Simulation summary

LDA predicts that the orthorhombic GaNiPdAs(010) surface [Pmn21, No. 31] (thickness t = 16.9 Å) (remark: doubtful: it includes the strain energy of another functional's geometry) has a surface energy γ of 1.76 J/m2. optB88-vdW gives the trigonal Ge3C(11-20) surface [P3m1, No. 156] (thickness t = 3.6 Å) (remark: doubtful: it includes the strain energy of another functional's geometry) a surface energy γ of 0.48 J/m2. PET-OMAD-S+D3(BJ) (machine-learned potential) gives the tetragonal Ga3PSb2(100) surface [I-4m2, No. 119] (thickness t = 6.3 Å) a surface energy γ of 0.87 J/m2. SevenNet-0 (machine-learned potential) predicts that the monoclinic gadolinium orthogallate(001) surface [C2/m, No. 12] (thickness t = 5.8 Å) has a surface energy γ of 1.26 J/m2.